DFT results

BaSc2RuGe in P4/nmm | DFT-r2SCAN | volume: 24.2 Å³/atom
LiMgScNb6O11 in P3m1 | DFT-r2SCAN | volume: 12.0 Å³/atom
In₂NaK₄SbTe₄S₄ in P4̄2m | r2SCAN+rVV10 | volume: 30.7 Å³/atom
MoNi₂O₆ in Pbcn | r2SCAN+U | volume: 10.6 Å³/atom
NbHf₃C₄ in Pm3̄m | DFT-r2SCAN | volume: 12.1 Å³/atom
Hf₂Ga₂NaN₅ in P3m1 | DFT-r2SCAN | volume: 12.2 Å³/atom
ilmenite-type magnesium metastannate | DFT-HSE06 | volume: 11.2 Å³/atom
Al₂Be₄MgGe₂N₈ in P2/c | DFT-r2SCAN | volume: 9.4 Å³/atom
BeW₃B₃ in Cmcm | DFT-r2SCAN | volume: 10.0 Å³/atom
AlGaCo₂ in Fm3̄m | r2SCAN+rVV10 | volume: 11.4 Å³/atom
K6LaIrTa6O21 in R-3 | r2SCANh | volume: 12.6 Å³/atom
Bi₂Li₂RbSbTe₃Se₃ in R3m, non-spin-polarized | r2SCAN+rVV10 | volume: 30.7 Å³/atom
Ni13RuO14 in R-3 | r2SCAN+U | volume: 9.3 Å³/atom
RhInSb in F-43m | DFT-r2SCAN | volume: 21.3 Å³/atom
Sc₂Be₁₅Ge₁₅N₃₂ in P1 | r2SCANh | volume: 9.4 Å³/atom
Pd₃Os₄Ti₂Hf₄ in I4/mmm | DFT-r2SCAN | volume: 16.4 Å³/atom